DFT results

With r²SCAN+rVV10, we obtain for InGaSSe [P-6m2, No. 187] a volume per atom of 25 Å^3/atom. Calculations on SiGe5N8 [Pm, No. 6] (-0.75% uniaxial strain parallel to [001]) with DFT-PBEsol yield a volume per atom of 12 Å^3/atom. With EAM (force field), we obtain for TiWCoAl5 [P4/mmm, No. 123] (remark: without LO-TO splitting) a highest optical phonon frequency at Γ of 301 1/cm. With PBE0@PBE, we obtain for Mo4SSe5Te2 [P3m1, No. 156] a computed smallest direct gap of 2.290 eV. With rVV10, we obtain for WMoTe4 [Pmma, No. 51] a lattice constant a of 14.24 Å, a unit cell dimension b of 3.599 Å, a lattice constant c of 6.235 Å, a mass density of 8.215 g/cm3, an average nearest-neighbor distance ⟨d_NN⟩ of 2.766 Å and a minimum first-shell distance around Mo of 2.765 Å. With DFT-r2SCAN, we obtain for Zn6MoWN8 [Pm, No. 6] a volume per atom of 12 Å^3/atom. With DFT-PBEsol, we obtain for InGa2ScN4 [P3m1, No. 156] (-1% uniaxial strain parallel to [0001]) (remark: doubtful) a relative permittivity ε_r (electronic contribution, averaged over directions) of 6.746. Calculations on Li2VNbO6 [Fm-3m, No. 225] with LDA+U yield a computed smallest direct gap of 0.753 eV. Calculations on BeCl2 [P-3m1] (-1.6% uniaxial strain along [1-100]) with GW (G0W0 from PBE) yield a computed smallest direct gap of 8.536 eV. With DFT (LDA), we obtain for a two-dimensional structure of MoReTe4 a D(E) averaged from about 0.2 eV below to about 0.2 eV above E_F of 0.364 states/eV per atom. Calculations on LaAgBiSb [P4/nmm, No. 129] with MACE-MPA-0 (machine-learned potential) yield a bulk modulus of 60 GPa. With PBE+rVV10L, we obtain for HfWO4 [P4/mmm, No. 123] a volume per atom of 10 Å^3/atom.